Calculated properties

Task: estimate the PBE result for Fe substituting for Ni (site 5 of 5) in Pt3Ni5Si8 in Pm (1 in 10).
Answer: unit-cell parameter a 5.316 Å, b-axis length 3.459 Å, cell length c 11.67 Å, average bond length at the dopant site (10 nearest neighbors) 2.536 Å and relative change in mean atomic volume -0.380 %

Q: What does TPSS give for Cs₂PbGeI₆ in P4/m?
A: The calculated band gap is 1.11 eV.

Q: What does PET-OMat-S (machine-learned potential) give for Sn2GeSi in P3m1?
A: The lowest zone-center optical phonon frequency (negative if imaginary) is 36.21 cm⁻¹.

Task: estimate the PBEsol result for the CuO (101) surface in P4₂/mmc (slab thickness = 7.6 Å).
Answer: average nearest-neighbor distance ⟨dNN⟩ 1.867 Å, vertical distance between the film's topmost and bottommost nuclei 6.108 Å and shortest interatomic distance d_min 1.830 Å